First-principles data

r2SCAN+rVV10 predicts that Hf$_{0.5}$Zr$_{0.5}$O$_{2}$:(Sr,W) in the polar Pca2₁ phase, on 3.12% and 3.12% of cation sites respectively (zero external stress, single Hf$_{15}$Zr$_{15}$SrWO$_{64}$ SQS cell, concerted ferroelectric switching by O migration across the cation layers via Pbcm) has a mean travel of the anions relative to the cations of 0.702 Å and an effective charge of an anion over its travel of -2.04 e.

r2SCAN+rVV10 gives ZrO$_{2}$:(Sr,Ta) in the polar Pca2₁ phase, on 6.25% and 12.5% of cation sites respectively (fully relaxed at zero stress, one Zr$_{26}$Ta$_{4}$Sr$_{2}$O$_{64}$ special quasirandom structure, uniform switching path that exchanges the polar and spacer layers) a mean travel of the anions relative to the cations of 0.528 Å and an effective charge of an anion over its travel of -1.99 e.

r2SCAN+rVV10 gives polar orthorhombic ZrO$_{2}$ (space group 29) with cation-site La at 6.25% and compensating O vacancies on 1.56% of the O sublattice (ε = -2% (biaxial), (111) film, Zr$_{30}$La$_{2}$O$_{63}$ SQS supercell, uniform P reversal, oxygen moving across the cation planes via a Pbcm structure) a mean travel of the anions relative to the cations of 0.681 Å and an effective charge of an anion over its travel of -2.02 e.

r2SCAN+rVV10 gives wurtzite ZnO with Li on 4.17% of the cation sites and compensating vacancies on 2.08% of the O sites (stress-free, one quasi-random Zn46Li2O47 cell, uniform polarization reversal through the layered hexagonal structure) a mean travel of the anions relative to the cations of 1.242 Å and an effective charge of an anion over its travel of -1.99 e.

r2SCAN+rVV10 gives polar orthorhombic HfO$_{2}$ (space group 29) with cation-site Lu at 6.25% and compensating O vacancies on 1.56% of the O sublattice (0% biaxially strained (111) film, disorder represented by a single Hf$_{30}$Lu$_{2}$O$_{63}$ SQS, concerted polarization flip, polar and spacer layers exchanging roles) a mean travel of the anions relative to the cations of 0.546 Å and an effective charge of an anion over its travel of -1.95 e.

r2SCAN+rVV10 gives polar orthorhombic HfO$_{2}$ with Ce substituting for 12.5% of the cations ((001) film with ε$_{xx}$ = ε$_{yy}$ = 0% in the film plane, one Hf$_{28}$Ce$_{4}$O$_{64}$ SQS supercell, all polar units switched together via the tetragonal phase) a mean travel of the anions relative to the cations of 0.538 Å and an effective charge of an anion over its travel of -1.93 e.

r2SCAN+rVV10 predicts that ferroelectric orthorhombic (Pca2_1) Hf$_{0.5}$Zr$_{0.5}$O$_{2}$ with 3.12% uncompensated oxygen vacancies (per O site) ((001) film with ε$_{xx}$ = ε$_{yy}$ = -2% in the film plane, one Hf$_{16}$Zr$_{16}$O$_{62}$ SQS supercell, all polar units switched together via the tetragonal phase) has a mean travel of the anions relative to the cations of 0.633 Å and an effective charge of an anion over its travel of -2.04 e.

r2SCAN+rVV10 predicts that wurtzite AlN with Zn on 8.33% of the cation sites and Ge on 8.33% of the cation sites (stress-free, one quasi-random Al40Zn4Ge4N48 cell, uniform polarization reversal through the layered hexagonal structure) has a mean travel of the anions relative to the cations of 1.198 Å and an effective charge of an anion over its travel of -2.98 e.

r2SCAN+rVV10 gives polar orthorhombic ZrO$_{2}$ (space group 29) with cation-site Ho at 6.25% and compensating O vacancies on 1.56% of the O sublattice (zero stress, one Zr$_{30}$Ho$_{2}$O$_{63}$ SQS supercell, coherent switching path through the t-phase) a mean travel of the anions relative to the cations of 0.530 Å and an effective charge of an anion over its travel of -1.97 e.

r2SCAN+rVV10 gives polar orthorhombic HfO$_{2}$ (space group 29) with cation-site Sr at 6.25% and compensating O vacancies on 3.12% of the O sublattice ((001) film with ε$_{xx}$ = ε$_{yy}$ = -2% in the film plane, one Hf$_{30}$Sr$_{2}$O$_{62}$ SQS supercell, all polar units switched together via the tetragonal phase) (remark: the tetragonal structure is distorted) a mean travel of the anions relative to the cations of 0.474 Å and an effective charge of an anion over its travel of -2.03 e.

r2SCAN+rVV10 predicts that polar orthorhombic (Pca21) HfO2 with Y on 6.25% of the cation sites and compensating vacancies on 1.56% of the O sites ((111) film at -1% biaxial strain, one quasi-random Hf30Y2O63 cell, uniform polarization reversal with oxygen crossing the cation planes, through Pbcm) has a mean travel of the anions relative to the cations of 0.690 Å and an effective charge of an anion over its travel of -2.03 e.

r2SCAN+rVV10 gives wurtzite AlN with Ca on 16.7% of the cation sites and Si on 16.7% of the cation sites ((0001) film at +3% biaxial strain, one quasi-random Al32Ca8Si8N48 cell, uniform polarization reversal through the layered hexagonal structure) a mean travel of the anions relative to the cations of 1.067 Å and an effective charge of an anion over its travel of -3.10 e.

r2SCAN+rVV10 gives polar orthorhombic ZrO$_{2}$ with Sn substituting for 6.25% of the cations (ε = -2% (biaxial), (001) film, Zr$_{30}$Sn$_{2}$O$_{64}$ SQS supercell, uniform P reversal, oxygen moving across the cation planes via a Pbcm structure) a mean travel of the anions relative to the cations of 0.685 Å and an effective charge of an anion over its travel of -1.97 e.

r2SCAN+rVV10 gives wurtzite AlN:Zr with 6.25% cation-site substitution and 2.08% of cation sites vacant for charge compensation (biaxially strained (-3%) (0001) film, single Al$_{44}$Zr$_{3}$N$_{48}$ SQS, coherent polarization reversal through the layered hexagonal phase) a mean travel of the anions relative to the cations of 1.247 Å and an effective charge of an anion over its travel of -2.92 e.

r2SCAN+rVV10 gives polar orthorhombic Hf$_{0.25}$Zr$_{0.75}$O$_{2}$ (space group 29) with cation-site Ca at 3.12% and compensating O vacancies on 1.56% of the O sublattice (fully relaxed at zero stress, one Zr$_{24}$Hf$_{7}$CaO$_{63}$ special quasirandom structure, uniform switching path that exchanges the polar and spacer layers) a mean travel of the anions relative to the cations of 0.539 Å and an effective charge of an anion over its travel of -1.97 e.

r2SCAN+rVV10 gives polar orthorhombic Hf$_{0.5}$Zr$_{0.5}$O$_{2}$ (space group 29) with cation-site Lu at 6.25% and compensating O vacancies on 1.56% of the O sublattice (ε = +2% (biaxial), (001) film, Hf$_{15}$Zr$_{15}$Lu$_{2}$O$_{63}$ SQS supercell, uniform P reversal, oxygen moving across the cation planes via a Pbcm structure) a mean travel of the anions relative to the cations of 0.729 Å and an effective charge of an anion over its travel of -2.08 e.

r2SCAN+rVV10 gives polar orthorhombic (Pca21) Hf0.75Zr0.25O2 with Sc on 12.5% of the cation sites and compensating vacancies on 3.12% of the O sites (stress-free, one quasi-random Hf21Zr7Sc4O62 cell, uniform polarization reversal with the polar and spacer layers swapping roles) a mean travel of the anions relative to the cations of 0.452 Å and an effective charge of an anion over its travel of -1.95 e.

r2SCAN+rVV10 predicts that polar orthorhombic (Pca21) ZrO2 with La on 3.12% of the cation sites and H on 1.56% of the anion sites (stress-free, one quasi-random Zr31LaO63H cell, uniform polarization reversal with the polar and spacer layers swapping roles) has a mean travel of the anions relative to the cations of 0.566 Å and an effective charge of an anion over its travel of -1.95 e.

r2SCAN+rVV10 gives wurtzite AlN with 8.33% Ga and 8.33% La on the cation sublattice (stress-free, single Al$_{40}$Ga$_{4}$La$_{4}$N$_{48}$ special quasirandom structure, collective polarization reversal through the hexagonal-BN-like intermediate) a mean travel of the anions relative to the cations of 1.206 Å and an effective charge of an anion over its travel of -2.96 e.

r2SCAN+rVV10 gives polar orthorhombic (Pca21) HfO2 with Gd on 12.5% of the cation sites and compensating vacancies on 3.12% of the O sites ((111) film at 0% biaxial strain, one quasi-random Hf28Gd4O62 cell, uniform polarization reversal with oxygen crossing the cation planes, through Pbcm) a mean travel of the anions relative to the cations of 0.756 Å and an effective charge of an anion over its travel of -2.02 e.

r2SCAN+rVV10 predicts that polar orthorhombic (Pca21) Hf0.5Zr0.5O2 with Sc on 9.38% of the cation sites and V on 9.38% of the cation sites (stress-free, one quasi-random Hf13Zr13Sc3V3O64 cell, uniform polarization reversal with oxygen crossing the cation planes, through Pbcm) has a mean travel of the anions relative to the cations of 0.794 Å and an effective charge of an anion over its travel of -2.01 e.

r2SCAN+rVV10 gives wurtzite AlN with Zn on 16.7% of the cation sites and Hf on 16.7% of the cation sites ((0001) film at 0% biaxial strain, one quasi-random Al32Zn8Hf8N48 cell, uniform polarization reversal through the layered hexagonal structure) a mean travel of the anions relative to the cations of 1.144 Å and an effective charge of an anion over its travel of -2.97 e.

r2SCAN+rVV10 predicts that polar orthorhombic (Pca21) Hf0.5Zr0.5O2 with S on 1.56% of the anion sites (stress-free, one quasi-random Hf16Zr16O63S cell, uniform polarization reversal with oxygen crossing the cation planes, through Pbcm) has a mean travel of the anions relative to the cations of 0.662 Å and an effective charge of an anion over its travel of -2.04 e.

r2SCAN+rVV10 gives HfO$_{2}$:(Y,Ta) in the polar Pca2₁ phase, on 6.25% and 6.25% of cation sites respectively (ε = +2% (biaxial), (001) film, Hf$_{28}$Y$_{2}$Ta$_{2}$O$_{64}$ SQS supercell, uniform P reversal, oxygen moving across the cation planes via a Pbcm structure) a mean travel of the anions relative to the cations of 0.727 Å and an effective charge of an anion over its travel of -2.09 e.

r2SCAN+rVV10 predicts that wurtzite AlN with In on 16.7% of the cation sites and Gd on 16.7% of the cation sites (stress-free, one quasi-random Al32In8Gd8N48 cell, uniform polarization reversal through the layered hexagonal structure) has a mean travel of the anions relative to the cations of 1.212 Å and an effective charge of an anion over its travel of -2.97 e.

r2SCAN+rVV10 gives polar orthorhombic (Pca21) Hf0.5Zr0.5O2 with Sc on 3.12% of the cation sites and F on 1.56% of the anion sites (stress-free, one quasi-random Zr16Hf15ScO63F cell, uniform polarization reversal with oxygen crossing the cation planes, through Pbcm) a mean travel of the anions relative to the cations of 0.695 Å and an effective charge of an anion over its travel of -2.00 e.

r2SCAN+rVV10 predicts that Hf$_{0.5}$Zr$_{0.5}$O$_{2}$:(Sc,P) in the polar Pca2₁ phase, on 3.12% and 3.12% of cation sites respectively (zero external stress, single Hf$_{15}$Zr$_{15}$ScPO$_{64}$ SQS cell, concerted ferroelectric switching by O migration across the cation layers via Pbcm) has a mean travel of the anions relative to the cations of 0.757 Å and an effective charge of an anion over its travel of -2.06 e.

r2SCAN+rVV10 predicts that polar orthorhombic (Pca21) Hf$_{0.5}$Zr$_{0.5}$O$_{2}$ with La on 3.12% of the cation sites and H on 1.56% of the anion sites (zero external stress, single Zr$_{16}$Hf$_{15}$LaO$_{63}$H SQS cell, concerted ferroelectric switching by O migration across the cation layers via Pbcm) has a mean travel of the anions relative to the cations of 0.703 Å and an effective charge of an anion over its travel of -2.00 e.